With HSE06, we obtain for an As vacancy near the interface of Al2O3 on As-terminated GaAs(001) (3.6 Å into the GaAs from interface 1, the upper As-terminated (001) face of GaAs against Al2O3, at a site bonded to 4 Ga) (remark: one site in one model; one charge is only metastable; the defect moves or rebonds away from this site; not converged with the cell's size; this method missed its lab check) a transition level above valence band of GaAs (-1/-2) of 1.26 eV, a transition level below conduction band of GaAs (-1/-2) of -0.01 eV, a transition level above valence band of amorphous Al2O3 (-1/-2) of 5.22 eV and a transition level below conduction band of amorphous Al2O3 (-1/-2) of 0.22 eV.
With r²SCAN, we obtain for interstitial H near the pseudomorphic In0.5Ga0.5P/GaAs(001) interface (4.2 Å into GaAs from interface 1, bonded to 1 As + 1 Ga at charge +1 and to 1 Ga at charge -1) (remark: one site in one model; a metastable level in HSE06; the same calculation in HSE06 missed its lab check) a transition level above valence band of GaAs (0/-1) of 0.26 eV.